elementary step IrHCl₂* + H* → IrCl₂* + H₂* on Ir(111) by harmonic transition-state theory on rev-vdW-DF2 (remark: this method missed its lab check on barriers; a bond is so stretched that an adsorbate may be little more than its pieces; only an estimate, as no saddle converged) => log10 of the backward rate constant in site⁻¹ s⁻¹ at 300 °C and unit coverages 8.5